## wurtzite GaN, substitutional Os on the Ga site, charge +2, spin 1/2, about Cs symmetry, nucleus: Ga with 4 N at 1.92 to 2.03 Å, 3.29 Å from the atom with the most spin, mean of 2 alike
HSE results
remark: the isotropic part lacks core polarization
isotropic hyperfine parameter a(⁶⁹Ga): 31.5 MHz
axial hyperfine coupling constant b of ⁶⁹Ga (with A∥ = a + 2b): 4.50 MHz